First-principles data

We ran HSE06 on WMoNi2 (P4/mmm, tetragonal) (remark: doubtful: it includes the strain energy of another functional's geometry) and found that its ΔE_f is 0.20 eV per atom.
We ran HSE06 on TaRu5CoAl5 (I-4m2) (remark: doubtful: it includes the strain energy of another functional's geometry) and found that its ΔE_f is -0.84 eV per atom.
We ran LDA on NiAg7 (Fm-3m, cubic) (remark: doubtful: it includes the strain energy of another functional's geometry) and found that its ΔE_f is 0.12 eV per atom.
When SrLiAs (P6_3/mmc, hexagonal) is calculated with HSE06, the ΔE_f is -1.16 eV per atom.
We ran PET-OMat-S (machine-learned potential) on BaPbAu2As2 (P-3m1, trigonal) and found that its ΔE_f is -0.50 eV per atom.
We ran PBEsol on InPtSi (Pnma, orthorhombic) and found that its ΔE_f is -0.35 eV per atom.
When LaInOSe2 (P4/nmm, tetragonal) is calculated with PBEsol, the ΔE_f is -1.84 eV per atom.
When Pt2Cu3 (I4/mmm, tetragonal) is calculated with optB88-vdW, the ΔE_f is -0.13 eV per atom.
When Sc2TiLaO6 (R3, rhombohedral) is calculated with PBEsol, the ΔE_f is -3.37 eV per atom.
We ran mBEEF on MgSc2TiO (P4/mmm) and found that its ΔE_f is -1.18 eV per atom.
We ran r²SCAN+D3(BJ) on In3Al2AsSb4 (Imm2, orthorhombic) and found that its ΔE_f is -0.24 eV per atom.
When Pd2AuIn4 (C2/m, monoclinic) is calculated with r2SCAN, the ΔE_f is -0.42 eV per atom.
We ran BLYP on Ti2IrCo (R-3m, rhombohedral) (remark: doubtful: it includes the strain energy of another functional's geometry) and found that its ΔE_f is -0.65 eV per atom.
We ran SevenNet-0 (machine-learned potential) on Zr2Nb5 (I4/mmm, tetragonal) and found that its ΔE_f is 0.05 eV per atom.
We ran r2SCAN on CaTlO6I (P312, trigonal) and found that its ΔE_f is -1.27 eV per atom.
When Zr3GeP (Cmcm, orthorhombic) is calculated with r2SCAN, the ΔE_f is -1.07 eV per atom.
When Ir2Sn (Pnma, orthorhombic) is calculated with SevenNet-0 (machine-learned potential), the ΔE_f is 0.00 eV per atom.
We ran HSE06 on SrSnZnSb2 (Cmc2_1, orthorhombic) (remark: doubtful: it includes the strain energy of another functional's geometry) and found that its ΔE_f is -0.46 eV per atom.
We ran PBEsol on LaGe (P63/mmc) (started as NiAs type) and found that its ΔE_f is -0.46 eV per atom.
We ran TM on NbRh7 (Fm-3m, cubic) and found that its ΔE_f is -0.24 eV per atom.
When KHf2Cl6 (P-31m) is calculated with r2SCAN, the ΔE_f is -1.79 eV per atom.
We ran SCAN on HfNbS2Te2 (P3m1, trigonal) (remark: doubtful: it includes the strain energy of another functional's geometry) and found that its ΔE_f is -1.02 eV per atom.
When Rh7Ag (Fm-3m, cubic) is calculated with HSE06, the ΔE_f is 0.16 eV per atom.
When VMo5Si2 (P-4m2, tetragonal) is calculated with MACE-MPA-0 (machine-learned potential), the ΔE_f is -0.37 eV per atom.
When WMo4Si3 (I4/mcm, tetragonal) is calculated with BEEF-vdW (remark: doubtful: it includes the strain energy of another functional's geometry), the ΔE_f is -0.35 eV per atom.
When Au3Sb (Pm-3m) is calculated with revTPSS, the ΔE_f is 0.03 eV per atom.
We ran PET-OMat-S (machine-learned potential) on Mg2Pt9Au (P4/mmm, tetragonal) and found that its ΔE_f is -0.38 eV per atom.
When CsMg3ZnBiAs2 (Pmm2, orthorhombic) is calculated with PBEsol+D3(BJ) (remark: doubtful: it includes the strain energy of another functional's geometry), the ΔE_f is -0.40 eV per atom.
We ran HSE06 on KGdSeS (P2/m, monoclinic) and found that its ΔE_f is -1.99 eV per atom.
We ran HSE06 on HfZr2Pd4As4 (Pm) (remark: doubtful: it includes the strain energy of another functional's geometry) and found that its ΔE_f is -1.05 eV per atom.
We ran r2SCAN on Sc4VP5 (Immm, orthorhombic) and found that its ΔE_f is -1.45 eV per atom.
We ran HSE06 on InSbSTe2 (Imm2, orthorhombic) (remark: doubtful: it includes the strain energy of another functional's geometry) and found that its ΔE_f is -0.06 eV per atom.